Simulation summary

formula, symmetry, system, theory, remark, result
a-HfO2 (6.7 OH/nm²), -, "tetrakis(tert-butoxo)hafnium adsorbed on a full inhibitor layer of aniline (bound by aniline + OH* → C6H6N* + H2O; 4.2 per nm²), less one molecule per cell,, 1.19 nm² cell, gas at 10 Pa", transition-state theory on HSE06-D3(BJ)//r2SCAN+rVV10, not checked against measurements; crowded by its periodic images; one patch of a glass that a learned potential made; with estimated vibrations, "log10 of the equilibrium fractional coverage of the molecular (non-dissociated) precursor state at 250 °C, ignoring its reactions -6.3"
the gas-phase addition MoO2I2 + SiH4 → MoO(SiH3)(OH)I2, -, -, ωB97X-D3(BJ), -, internuclear distance R(H-Si) of the ruptured bond in the reaction product 4.65 Å; MBO of the broken H–Si bond in the product 0.00; newly formed Mo–Si bond distance in the product 2.59 Å; BO_Mayer(Mo–Si) of the new bond in the product 0.84; newly formed H–O bond distance in the product 0.97 Å; BO_Mayer(H–O) of the new bond in the product 0.93
amorphous SiO2 on rutile SnO2(101), -, Sn atom (bonded to 5 O at 1.97 to 2.12 Å; 1.3 Å into the rutile SnO2 from the interface) in a stack, HSE06, one small model of the interface, ground-state IAO charge of Sn 1.82 e
zinc-blende-type ZnO alloyed with Cd at a cation fraction of 8.33%, -, "stress-free, one quasi-random Zn44Cd4O48 cell", r2SCAN+rVV10, the same calculation in HSE06 missed its lab check, calculated bandgap energy (counting any defect levels) 0.9 eV
GaAs, F-43m, "ordered alloy with B on 1 of 8 Ga sites, neutral Ga7BAs8 cell of symmetry F-43m, in tension along [111], other stresses relaxed", PBEsol, -, Cauchy stress at 10.6% tensile strain 10.4 GPa; Cauchy stress at 11.2% tensile strain 9.93 GPa; Cauchy stress at 12.5% tensile strain 10.0 GPa
isolated system of one neutral lanthanum atom and one neutral lutetium atom, -, lowest electronic state found, scalar-relativistic r2SCAN, -, highest occupied orbital eigenvalue ε_H at 0.9 Å -3.79 eV; highest occupied orbital eigenvalue ε_H at 1 Å -3.57 eV; highest occupied orbital eigenvalue ε_H at 1.1 Å -3.48 eV; highest occupied orbital eigenvalue ε_H at 1.2 Å -3.49 eV; highest occupied orbital eigenvalue ε_H at 1.3 Å -3.30 eV; highest occupied orbital eigenvalue ε_H at 1.4 Å -3.47 eV
isolated system of one neutral fluorine atom and one neutral calcium atom, -, "lowest electronic state found, relative to the separate atoms", scalar-relativistic PBE0, not checked against measurements, pair potential V(r) at r = 1.5 Å -2.339 eV; pair potential V(r) at r = 1.6 Å -4.010 eV
"OH-terminated α-cristobalite SiO2(101), 4.9 single SiOH/nm²", -, "reaction O-Ru(EtCp)* + O3 → O-Ru(EtCpO3)* (oxidant's insertion; following O-H* + Ru(EtCp)(dmpd) → O-Ru(EtCp)* + Hdmpd; the grafted Ru is bonded to one O and one OH of the surface; dmpd = 2,4-dimethylpentadienyl), 1.63 nm² cell", HSE06-D3(BJ)//r2SCAN+rVV10, not checked against measurements, ΔE_rxn from the separated reactants to the product -1.43 eV
gaseous Rh(O2CH), -, name: (formato)rhodium, ωB97M-V//ωB97X-D3(BJ), a ground state's spin is unsure, negative-ion energy change on relaxing from the neutral's geometry -0.11 eV
InGaZnO4 in the amorphous state, -, "Ga atom (bonded to 4 O at 1.81 to 1.91 Å), defect-free, quenched sample 1", LAK on r2SCAN geometries, such values missed their lab check; a learned potential made the glass, quadrupole interaction constant C_Q of the ⁷¹Ga nucleus 12.9 MHz
bare Pt(111), -, "HfCl4 adsorbed on a full inhibitor layer of acetic acid (bound by AcOH → C2H3O2* + ½ H2; 7.2 per nm²), 1.67 nm² cell, gas at 10 Pa", transition-state theory on r2SCAN+rVV10, not checked against measurements; with estimated vibrations, "log10 of the equilibrium fractional coverage of the molecular (non-dissociated) precursor state at 250 °C, ignoring its reactions -10.0"
one chlorine atom introduced into the amorphous WN structure, -, "mean over cells, without zero-point energy", r2SCAN, "not checked against measurements; a most stable site has a host atom moved to another place, and a lower one may have been missed; the glass itself settled at a site, which makes this unsure; a learned potential made the glass", incorporation energy per atom at the most stable site (Cl2 gas reference) -0.06 eV
the transition state of the gas-phase abstraction MoO2I2 + H → MoO2I + HI, -, doublet path, ωB97X-D3(BJ), -, length of the breaking Mo–I bond 2.68 Å; order of the breaking molybdenum-iodine bond from Mayer analysis 0.78; distance between the H and I atoms of the bond being made 1.90 Å; Mayer bond order of the forming H-I bond 0.40
dissociation of adsorbed AlH2(CH3) into adsorbed AlH(CH3) and an adsorbed H atom on Al-terminated γ-TiAl(110), -, -, harmonic transition-state theory on RPBE//rev-vdW-DF2, -, "log10(k_f/s⁻¹) at 200 °C 12.3; log10(k_f/s⁻¹) at 300 °C 12.3; log10(k_f/s⁻¹) at 400 °C 12.3; log10 k_b (s⁻¹ per site, unit coverages) at 300 °C 8.8; log10 of the reactive uptake coefficient per gas-surface collision at T = 300 °C 0.0"
second intermediate in the aqueous cleavage of the Si-N bond of Si(NH2)(OH)2-NH2 (a cluster model of silicon nitride) by acid hydrolysis with H3O⁺, -, "3 further explicit waters, etchant at 1 mol/L, associative path; at this point: adduct", ωB97M-V/SMD//B3LYP-D4, -, Si(central)–N(leaving) Wiberg index 0.41; q_IAO(central Si) 1.82 e; leaving N atom charge (IAO) -0.77 e
diamond cubic elemental silicon, -, "Zn_Si-C_Si associate, net spin 1 μB at charge -1 and 0 μB at charge -2", HISS, such values missed their lab check, "vertical emission energy for radiative electron capture at charge state -1 0.33 eV; vertical optical ionization energy, electron to the conduction band, initial charge state -2 0.76 eV; photon energy of vertical emission on hole capture at charge -2, if radiative 0.67 eV; E_opt (vertical), hole photoionization to the valence band from charge -1 1.10 eV"
diamond (Fd-3m structure) in which nitrogen substitutes for 1.56% of the carbon atoms (2.8×10²¹ impurities per cubic centimeter), -, "periodic array of neutral dopants, at the undoped r2SCAN lattice, site symmetry 3m, no spin-orbit coupling", HSE06 on r2SCAN geometries, not checked against measurements, shift of the lowest minority-spin VBM-derived level upon doping -0.102 eV; minority-spin spectral weight carried by the lowest level arising from the splitting of the valence band maximum (VBM) 66 %; energy shift on doping of the second-lowest component of the split valence band maximum in the minority-spin channel 0.189 eV; VBM spectral weight in the second lowest of its split levels (minority spin) 30 %
clean TiN(100), -, "reaction [C2H3O2]* + MoCp2H2 → H* + [C2H3O2]MoH(C5H5)2* (MoCp2H2 = bis(cyclopentadienyl)dihydridomolybdenum) at a full inhibitor layer of acetic acid (bound by AcOH → C2H3O2* + ½ H2; 5.6 per nm²), less one molecule per cell,, 1.78 nm² cell", rev-vdW-DF2//r2SCAN+rVV10, "not checked against measurements; from a constrained structure, not a true saddle; the constraint may raise the top", saddle-point energy relative to the isolated reactants 2.64 eV; E_a from the adsorbed state 3.64 eV
"TiN/Al0.67Sc0.33N/TiN stack in short circuit ((0001)-oriented wurtzite film, Ti-terminated (111) electrodes)", -, "8 cation planes thick, ordered alloy with zigzag chains of the rarer cation, rock-salt TiN strained to fit the film, abrupt single-domain model", self-consistent HSE06 on r2SCAN+rVV10 geometries, the same calculation in HSE06 missed its lab check; the electrode is strained by up to 5.6%; a hybrid is unreliable in the metal, electron SBH at the interface on the tail side of the polarization vector 1.02 eV; n-type Schottky barrier with polarisation pointing towards the interface 2.18 eV; p-type SBH (polarization away from the interface) 3.30 eV; hole barrier Φ_h at the interface with positive bound polarization charge 2.14 eV
bare Cu(111), -, "Cl atom (in ClH2Si; bonded to Si) of reacted SiH3Cl (split into ClH2Si (on Cu) and H (on Cu)), coverage 1.14 per nm²", r2SCAN on r2SCAN+rVV10 geometries, other products may be lower, "ground-state QTAIM charge of Cl -0.74 e; Cl Bader charge (core-hole state, incl. hole charge) -0.09 e; Bader electrons gained by the adsorbate upon core-hole creation (overestimates the charge transfer) 0.62"
bixbyite In2O3, Ia-3, "vacancy of In next to a vacancy of O, charge -1, on the In site with 6 O at 2.13 to 2.23 Å, atom: O with 3 In at 2.05 to 2.10 Å, 2.5 Å from the defect", PBEsol ΔSCF on r2SCAN geometries, such values missed their lab check, O 1s BE shift vs. pristine crystal -1.18 eV
bulk solid Al2O3, R-3c, etch reaction 1/2 Al2O3(s) + 3 HCl(g) + 2 CO(g) → AlCl3(CO)2(g) + 1.5 H2O(g), HSE06-D3(BJ)//r2SCAN+rVV10, only r2SCAN+rVV10 has a lab check's verdict; the last uptake includes an O atom's return to its site, overall reaction energy per removed atom 0.65 eV
"h-BN-like ZnO with 41.7% Mg substitution on the cation sublattice, layers constrained to be planar", -, "stress-free, one quasi-random Zn28Mg20O48 cell", HSE06 on r2SCAN+rVV10 geometries, not checked against measurements, relative energy (wurtzite phase = 0) 49.5 meV per formula unit
near-interfacial oxygen vacancy in the Al2O3/Si(001) system, -, "6.7 Å into the amorphous Al2O3 from interface 1, the upper (001) face of Si against Al2O3, at a site bonded to 3 Al", HISS, one site in one model; shallow levels aren't counted; includes a wider rearrangement of the stack; a lower structure may be missing, "equilibrium charge state at E_F = E_VBM of Si 2 e; q(E_F = E_C), Si 0.00 e"
gas-phase reaction SiPh(OMe)3 → SiHPh(OMe)2 + HCHO, -, -, ωB97M-V//PBE0-D3(BJ), not checked against measurements, "heat of reaction at 298 K (ΔH, negative if exothermic) 207.0 kJ mol⁻¹; ΔG_rxn at 298 K and 1 bar 159 kJ mol⁻¹; ΔG_rxn at 500 K and 1 bar 125 kJ mol⁻¹; ΔG_rxn at 700 K and 1 bar 91 kJ mol⁻¹"
gas-phase dissociative electron attachment e⁻ + SiMe3(dmae) → SiMe2(dmae) + CH3⁻, -, dmae: 2-dimethylaminoethoxo, B2GP-PLYP-D3(BJ)//ωB97X-D3(BJ), not checked against measurements, thermochemical threshold at 0 K 3.89 eV
"substrate-free GeO2 film (tetragonal rutile, P42/mnm) with (110) orientation and 4 layers of cations", -, bare, one-shot HSE06 on r2SCAN+rVV10 orbitals and geometries, this method missed its lab check; the k-mesh can miss a band edge, ionisation energy from the bulk band edge (mean of both faces) 9.43 eV
"N/Ge(100), coverage 6.3 N nm⁻², adsorbed on the clean p(2×2) buckled-dimer reconstruction", -, 1.28 nm² cell, r2SCAN+rVV10, "a rebuilt layer, which a real surface needn't reach; from a provisional projection", "mean ICOHP of the intact Ge–Ge back bonds before modification, for surface Ge bonded to 2 N of the added atoms -4.74 eV; final-state average ICOHP of the unbroken back bonds to Ge of surface Ge atoms having 2 added N neighbors -4.96 eV"
gas-phase reaction WF6 + SiH(OSiH3)3 → WHF5 + SiF(OSiH3)3, -, second reactant: a molecular model of a hydride; surface modeled: silica, transition-state theory with Eckart tunneling on ωB97M-V//ωB97X-D3(BJ), not checked against measurements, decadic logarithm of the reaction rate constant in cm³ per molecule per second at 100 °C in the high-pressure limit -28.5; decadic logarithm of the reaction rate constant in cm³ per molecule per second at 200 °C in the high-pressure limit -25.7; decadic logarithm of the reaction rate constant in cm³ per molecule per second at 300 °C in the high-pressure limit -23.8; decadic logarithm of the reaction rate constant in cm³ per molecule per second at 400 °C in the high-pressure limit -22.5
Ir/ZrN/Ir sandwich with fcc (111) metal and a 4-plane B1 ZrN(001) interlayer, -, "listed from the bottom up, matched at 5:3:5 surface cells, strained by up to 1.8%, each crystal's close-packed rows turned from the last one's by 14° then 14°, the two leads aligned", RPBE, the same calculation in r2SCAN missed its lab check; an idealized interface, work of adhesion between the ZrN and the upper Ir 2.20 J m-2
"(OH + H)/GaN(10-10) (1 OH per top Ga site, 1 H per top N site)", -, "etch step *Ga + *OH + HF(g) + HF(g) → *Ga-F + HF(g) + H2O(g) (HF turning OH into H2O, with a second HF as the proton's relay), 0.99 nm² cell", RPBE//r2SCAN+rVV10, not checked against measurements; a higher saddle may lie on the way; the saddle covers only a later part of the step, "activation barrier with respect to the path's initial configuration 0.30 eV; ΔE_TS vs. isolated reactants -0.42 eV; largest forward energy span between any two states of the reaction profile, including desorption 0.40 eV"
the reaction AlH3F* → AlH3* + F* on Ru(0001), -, -, harmonic transition-state theory on RPBE//rev-vdW-DF2, -, "log10(k_f/s⁻¹) at 200 °C -9.8; log10(k_f/s⁻¹) at 300 °C -5.8; log10(k_f/s⁻¹) at 400 °C -3.0; log10 k_b (s⁻¹ per site, unit coverages) at 300 °C 11.3"